Computed values

| formula | symmetry | method | remark | ΔEf [eV per atom] | measured |
|---|---|---|---|---|---|
| NaLiAg2Te2 | P-3m1 | PET-OMat-S (machine-learned potential) | - | -0.55 | - |
| PdK₂Br₄ | P4/mmm | r²SCAN | - | -1.46 | formation enthalpy = -908.8 kJ/mol |
| WSe₃ | Pm3̄m | SevenNet-l3i5 (machine-learned potential) | - | 0.43 | - |
| NbZrHf₂S₈ | P3̄m1 | PBE | doubtful: it includes the strain energy of another functional's geometry | -1.49 | - |
| NaRbSn2I6 | P4/mmm | r²SCAN | doubtful: it includes the strain energy of another functional's geometry | -0.97 | - |
| Ge3C | P3m1 | PBE | - | 0.54 | - |
| KRuHf2O6 | C2/m | r²SCAN | doubtful: it includes the strain energy of another functional's geometry | -2.57 | - |
| Li4Ga4S3Se5 | P3m1 | SevenNet-l3i5 (machine-learned potential) | doubtful: it includes the strain energy of another functional's geometry | -0.60 | - |